First-principles data

a-SiO$_{2}$ (4.1 OH/nm²), band of the bend of OH bonded to Mo and Si (one mode per cell) at the reacting site before the step O-H* + O-MoOCl3* → (O)2MoOCl2* + HCl (earlier: MoOCl4 binds at O-H and loses Cl as HCl), supercell cross-section 1.5 nm² | r2SCAN+rVV10 (remark: not checked against measurements; one small patch, and a learned potential made the glass) | per-cell infrared absorption intensity for light polarized normal to the surface: 36 km/mol